Simulation summary

Crystal	Symmetry	Case	Theory	Remark	Result
amorphous InGaZnO_x (In/Ga/Zn molar ratio 2/1/1)	-	In atom (bonded to 5 O; to 4 O without the defect; 3.86 Å from the defect) at an O vacancy holding one H (charge +1; as H on metal; the missing O was bonded to 3 In; nearest metals In at 1.9 Å, In at 2.1 Å, In at 2.3 Å, In at 3.1 Å and Ga at 3.3 Å)	HSE06 on r2SCAN geometries	such values missed their lab check, which had only other elements; a learned potential made the glass	¹¹⁵In quadrupolar coupling constant C_Q 145 MHz
reactant complex of the gas-phase abstraction Ru(MeCp)2 + O → Ru(cyclo[C(CH2)CHCHCHCH])(MeCp) + OH	-	in the S = 1 spin state	ωB97X-D3(BJ)	-	S − ΣS(free reactants) at 298 K, 1 bar -111.7 J/(mol K); length of the extra ruthenium-oxygen bond connecting the two reaction partners 2.49 angstrom; Ru-O Mayer bond order (extra bond between the reactants) 0.41; overall charge on the first reactant's atoms by Hirshfeld (stockholder) partitioning 0.25 e; excess of spin-up over spin-down electrons on the first reactant's atoms 0.56
amorphous InGaZnO_x (In/Ga/Zn molar ratio 5/1/6)	-	Zn atom (bonded to 4 O at 1.92 to 2.03 Å) (the lower in coupling of 2 such), quenched structure 6, no defects	LAK on r2SCAN geometries	such values missed their lab check; a learned potential made the glass	⁶⁷Zn quadrupolar coupling constant C_Q -20.5 MHz
gas-phase dissociation CoFCl(tmeda) → CoFCl + tmeda	-	tmeda: tetramethylethylenediamine	B2GP-PLYP-D3(BJ)//ωB97X-D3(BJ)	not checked against measurements	bond dissociation energy at 0 K 2.41 eV
SiF2(ads) → SiF(ads) + F(ads) on tetragonal MoSi2(110) (Mo/Si termination)	-	-	RPBE//rev-vdW-DF2	-	reaction barrier measured from the adsorbed reactant 1.00 eV; saddle-point energy with respect to the gaseous reactant -0.68 eV
Al,Ta:HfO2, orthorhombic Pbcn, 6.25% Al + 6.25% Ta on cation sites	-	epitaxial constraint: polar phase (001), biaxial strain 0%, orientation of lowest energy for this phase, 1 SQS, Hf28Al2Ta2O64	PBEsol	not checked against measurements	ΔE vs. polar Pca21 film 52.5 meV per formula unit
β-silicon carbide	-	N incorporated on the C sublattice neighboring a Si vacancy (NC–VSi), 3C polytype, defect charge -1, C_3v-symmetric configuration	PBEsol at r2SCAN's lattice	-	⟨d(N–Si)⟩ over 3 Si neighbors of the defect N 1.774 angstrom
short-circuited metal-insulator-metal stack (metal: Mo(110), insulator: wurtzite Al0.67Sc0.33N(0001))	-	8 cation planes thick, ordered alloy with zigzag chains of the rarer cation, bcc Mo strained to fit the film, abrupt single-domain model, with Ru in place of the metal of the electrode's first plane at its top interface, polarized toward the top interface	TASK on r2SCAN+rVV10 geometries	not checked against measurements; an electrode reconstructed	internal electric field along the film normal (positive along the polarization) 1.7 MV/cm
lone Mg adatom on stepped Hf(0001) at the B step (triangular microfacet)	-	-	transition-state theory on PBEsol	the same calculation in r2SCAN+rVV10 missed its lab check on barriers; the prefactor is assumed, and may be tenfold off	exchange-mediated step-descent rate per path, 25 °C 0.0011 s⁻¹; exchange-mediated step-descent rate per path, 100 °C 1.4 s⁻¹; exchange-mediated step-descent rate per path, 250 °C 5000 s⁻¹; exchange-mediated step-descent rate per path, 400 °C 460000 s⁻¹
antimony tritelluride	-	primary Sb recoil, tetradymite structure, 6-fold coordinated by Te, 140-atom supercell at 0 K, r2SCAN+rVV10 lattice constants, recoil ~3° from [11-20] and 43° from a bond direction, impact parameter 0.2 Å with the Sb atom 4.3 Å ahead, single trajectory at 7.57 eV recoil energy	r²SCAN	not checked against measurements	stored energy E_stored of the displacement damage after structural relaxation 2.30 eV
titanium silicocarbide	P63/mmc	Mo diffusion by exchange with a vacancy, Si-site substitutional–vacancy pair, vacancy also on the Si site	PBEsol on r2SCAN geometries	the same calculation in r2SCAN missed its lab check; diffusion in real samples may be far faster	Ea for diffusion, equilibrium cv, vs. bulk Si 3.34 eV
a free-standing (101) film of 6 cation layers cut from tetragonal (P42/nmc) HfO2	-	indexed on a 3.6 × 3.6 × 5.2 Å cell, with 2 H2O taken up on each face, doped with 2 La for Hf and 1 O vacancy per 45 Å² cell, dopants in the second cation layer at the face with the lower vacuum level before doping	PBEsol on r2SCAN+rVV10 geometries	the same calculation in r2SCAN+rVV10 missed its lab check; the doped film is only metastable with the dopants in the middle	relative energy of La at this site vs. the film center (negative if more stable here) 0.028 eV per La
reaction cyclo[CCCHCHCH]* → CCHCHCHC* on Al/Cu-terminated θ-CuAl2(101)	-	-	RPBE//rev-vdW-DF2	-	reaction barrier measured from the adsorbed reactant 1.45 eV
rutile stannic oxide	P42/mnm	Al incorporated on the Sn sublattice neighboring Sb incorporated on the Sn sublattice (AlSn–SbSn), charge +1, spin 1/2, about C1 symmetry, nucleus: Sn with 6 O at 2.06 to 2.09 Å, 3.67 Å from the atom with the most spin	PBEsol on HSE06 geometries	-	spin density integrated over the atom's Voronoi cell -0.002 electrons
tantalum diboride	P6/mmm	Zn diffusing interstitially	PBEsol on r2SCAN geometries	not checked against measurements	activation energy for migration in three dimensions 3.81 eV; dissolution energy of Zn at the rate-limiting saddle point (reference: bulk zinc) 11.40 eV; E_int − E_min, with E_int for the true interstitial and E_min for the lowest-energy form, on a host site 3.55 eV; migration barrier for purely interstitial diffusion, without occupying a host lattice site 0.26 eV
amorphous InGaZnO_x (In/Ga/Zn molar ratio 2/3/1)	-	O vacancy (charge +1; the missing O was bonded to 1 In and 2 Ga; nearest metals Ga at 1.8 Å, In at 2.0 Å, Ga at 2.2 Å, Zn at 3.0 Å and In at 3.2 Å)	r²SCAN	not checked against measurements; a learned potential made the glass; this form is never the stable one in HSE06	root-mean-square width of the entire electron spin resonance spectrum arising from indium, gallium and hydrogen hyperfine interactions 94.8 mT; standard deviation σ of the entire In, Ga and H hyperfine pattern in ESR after removing the nucleus with the largest contribution 51.5 mT; spin participation number divided by the number of atoms in the cell (N ≈ 170) 0.047
SiH2Cl2* → SiHCl2* + H* step on Si-terminated Mo3Si(110) at a N(CH3)2 precoverage of 3.7 nm⁻²	-	periodic surface cell of 1.35 square nanometres	harmonic transition-state theory on RPBE//rev-vdW-DF2	the layer rearranges into a higher form than its reference, and a lower one may exist; the search may have missed a lower arrangement of the layer	log10 of the rate constant of the forward reaction in s⁻¹ at 200 °C 7.1; log10 of the rate constant of the forward reaction in s⁻¹ at 300 °C 8.2; log10 of the rate constant of the forward reaction in s⁻¹ at 400 °C 9.0; 300 °C reverse rate constant per site at unit coverages, log10(k/s⁻¹) 13.1; log10(reaction probability per collision from the gas) at 300 °C, site blocking by the layer ignored -7.4
Ca solute at the bcc Mo Σ5 (001) twist grain boundary	-	solute coverage of one atom per 0.99 nm²	RPBE	the same calculation in r2SCAN missed its lab check	E_seg,min (from a bulk Mo substitutional site, negative if bound) -1.03 eV
the reaction Hf(HN(CH3)2)(N(CH3)2)3N* → Hf(N(CH3)2)3N* + HN(CH3)2* on Hf/N-terminated HfN(100)	-	-	rev-vdW-DF2	this method puts whole depositions too far uphill	reaction energy E_rxn, non-interacting separate adsorbates -0.34 eV
hexagonal lanthanum(III) oxide	P-3m1	Sr incorporated on the La sublattice neighboring an O vacancy (SrLa–VO), energetically preferred configuration in each charge state	DD-r2SCAN	its two charges lie on unlike sites or axes; not checked against measurements	donor level (+1/0) above Ev 4.31 eV; pressure dependence of the (+1/0) level above EV, d(ET − EV)/dP 27 meV/GPa; pressure dependence of the (+1/0) level depth below EC, d(EC − ET)/dP -24 meV/GPa
B1 magnesia	-	Na incorporated on the Mg sublattice neighboring Ti incorporated on the Mg sublattice (NaMg–TiMg), energetically preferred configuration in each charge state	HSE06	not checked against measurements	shift of the defect formation energy on -1.5% hydrostatic volume change, q = +1, Fermi level pinned at the valence band maximum 86 meV; shift of the defect formation energy on +1.5% hydrostatic volume change, q = +1, Fermi level pinned at the valence band maximum -84 meV; strain-induced change in formation energy of the defect in charge state +1 with the Fermi level at the valence band maximum, most favourable orientation, (001) biaxial strain of -2% 187 meV; strain-induced change in formation energy of the defect in charge state +1 with the Fermi level at the valence band maximum, most favourable orientation, (001) biaxial strain of +2% -137 meV; change in defect formation energy at -1% strain under uniaxial stress along [110] for charge state +1, most favorable orientation, Fermi level at the VBM 53 meV; change in defect formation energy at +1% strain under uniaxial stress along [110] for charge state +1, most favorable orientation, Fermi level at the VBM 0 meV
amorphous In-Ga-O with In:Ga = 1:5	-	In atom (bonded to 6 O; to 5 O without the defect; 3.96 Å from the defect) at interstitial H (charge +1; as a hydroxyl; nearest metals Ga at 2.5 Å, In at 2.6 Å, Ga at 2.6 Å, Ga at 2.7 Å and In at 2.8 Å)	HSE06 on r2SCAN geometries	such values missed their lab check, which had only other elements; a learned potential made the glass	¹¹⁵In quadrupolar coupling constant C_Q 286 MHz
amorphous In-Ga-Zn oxide (In:Ga:Zn = 1:2:1)	-	In atom (bonded to 6 O; 3.04 Å from the defect) at interstitial H (charge +1; as a hydroxyl; nearest metals Ga at 2.3 Å, Ga at 2.6 Å, In at 2.7 Å, Ga at 2.8 Å and In at 3.0 Å)	HSE06 on r2SCAN geometries	such values missed their lab check, which had only other elements; a learned potential made the glass	¹¹⁵In quadrupolar coupling constant C_Q -188 MHz
interstitial H near the interface of SiO2 on the polar faces of 4H-SiC (model 3)	-	2.3 Å into the 4H-SiC from interface 2, the C face, (000-1), of 4H-SiC against SiO2, bonded to 1 C at charge +1, bonded to 3 Si at charge -1	HSE06	one site in one model; its depth differs with its charge; this method missed its lab check; includes rebonding	ΔQ between the relaxed geometries of charge states +1 and -1 7.0 amu^½ Å
baddeleyite-type hafnium dioxide	-	Mg incorporated on the Hf sublattice (MgHf), q = +1, 1 unpaired spin	HSE06	-	on-site spring constant k_min of magnesium in the most compliant direction 7.3 eV/Å²; middle eigenvalue of the on-site force-constant matrix of Mg 11.2 eV/Å²; on-site IFC of Mg (stiffest axis) 15.3 eV/Å²
niobium trialuminide	I4/mmm	Sc incorporated on the Nb sublattice (ScNb)	PBEsol on r2SCAN geometries	not checked against measurements	defect formation energy of dissolved Sc, chemical potentials fixed by bulk Sc and bulk Nb 0.44 eV
corundum-type gallia	-	Se incorporated on the O sublattice (SeO)	DD-RSH-CAM	an unsure finite-size correction; the host's gap may be too wide	transition level (+6/+5) above Ev 1.90 eV; transition level (+6/+5) below Ec 4.00 eV
ferroelectric o-phase (Pca21) Hf0.5Zr0.5O2 (001) layer between two grounded O-terminated RuO2 (100) contacts	-	8 cation planes thick, ordered alloy, rutile RuO2 strained to fit the film, abrupt single-domain model, polarization counted from cubic fluorite, with 1/2 O added and 1/2 H added for each outermost cation at its top interface, at the bottom electrode	PBEsol with a finer k-mesh on r2SCAN+rVV10 geometries	the same calculation in r2SCAN+rVV10 missed its lab check; sensitive to spin; includes any change in the interface's bonding	electron barrier with polarization pointing away from the electrode minus that with it pointing toward the electrode 1.38 eV
In2O3 with an amorphous structure	-	mean spectrum of 56 random O atoms, without defects, with a broadening of 1 eV, energy calibration based on the measured peak position of ZnO	LAK with a full core hole on r2SCAN geometries	not checked against measurements; a learned potential made the glass	cross section at the 1st of 2 maxima in the O K-edge NEXAFS spectrum 0.99 Mb; O K-edge XAS peak cross-section (peak 2 of 2) 0.68 Mb
H-passivated GaN(000-1)	-	reaction GaCl(g) + H* → GaHCl* (insertion in a surface bond) at a surface N atom, H adatoms at 0.75 per surface atom, 1.05 nm² cell	r2SCAN+rVV10	not checked against measurements	E_ads before reaction (negative = bound) -1.56 eV; overall reaction energy, from the separated reactants to the product -1.04 eV
diamond-cubic germanium	-	substitutional Pt dopant (PtGe), at the measured lattice, charge -1, spin 1/2, about Cs symmetry, nucleus: Ge with 4 Ge at 2.44 to 2.46 Å, 3.87 Å from the atom with the most spin, mean of 2 alike	PBEsol on HSE06 geometries	not a gapped ground state in this method; sensitive to the k-mesh	spin density integrated over the atom's Voronoi cell 0.012 electrons
titanium aluminide	P4/mmm	L1_0, shear on (001) along [100] with the remaining stress components relaxed to zero	r²SCAN	run without spin, though a magnetic state lies lower at the highest stress	relative volume change at 1.4% shear strain 0.0 %; relative volume change at 3.5% shear strain 0.1 %; relative volume change at 7% shear strain 0.5 %; relative volume change at 10.5% shear strain 1.0 %; relative volume change at 14% shear strain 1.7 %; relative volume change at 17.5% shear strain 2.5 %